{"compound": "Re₇W", "space_group": "Pmmm", "system": "+1.5% uniaxial strain along [100]", "method": "EAM (force field)", "volume [Å³ per atom]": 15.0}
{"compound": "Fe4Co3Pt", "space_group": "Cmmm", "method": "PBE", "volume [Å³ per atom]": 12.3}
{"compound": "GaAl₃P₂As₂", "space_group": "Fmm2", "method": "PBEsol", "calculated band gap [eV]": 1.22}
{"compound": "Ru₂PbSrO₆", "space_group": "Imm2", "method": "PBE", "volume [Å³ per atom]": 12.6}